bixbyite In₂O₃, F–Ga defect pair (Fᵢ–Ga_In), charge -1, on the In site with 6 O at 2.18 Å; DFT-r2SCAN (remark: such values missed their lab check, which had only other elements); defect-induced change in the 3d binding energy of one indium atom 1.9 Å from the center of the defect (initial-state model, relative to the perfect crystal) -0.40 eV; defect-induced change in the 3d binding energy of one indium atom 2.3 Å from the center of the defect (initial-state model, relative to the perfect crystal) -0.38 eV; defect-induced change in the 3d binding energy of one indium atom 3.4 Å from the center of the defect (initial-state model, relative to the perfect crystal) -0.16 eV; defect-induced change in the 3d binding energy of one indium atom 4.3 Å from the center of the defect (initial-state model, relative to the perfect crystal) -0.37 eV; average change in indium 3d binding energy from its perfect-crystal value for 2 atoms 5.6 Å from the defect center (initial-state approximation) -0.41 eV